First-principles data

DFT-PBEsol run on Ba2ScTaO6 [Pmm2] finished: energy of formation = -3.27 eV per atom
MACE-MPA-0 (machine-learned potential) run on Cr2CoAl [F-43m] finished: energy of formation = -0.12 eV per atom